Calculated properties

| Crystal | Space group | System | Method | Remark | Change in relaxed work of separation per Y atom (bulk-to-surface segregation energy, negative if embrittling) [eV] | Relative change in relaxed W_sep vs. the pure crystal [%] |
|---|---|---|---|---|---|---|
| Ir | Fm-3m, No. 225 | (111) cleavage with Y replacing Ir atoms at the fracture plane, 3.91 Y atoms/nm² (1 per 4 primitive surface cells), charge-neutral supercell, cleaved between atomic layers 2.22 Å apart | r2SCAN+rVV10 on r2SCAN geometries | the same calculation in r2SCAN missed its lab check | -1.93 | -20.5 |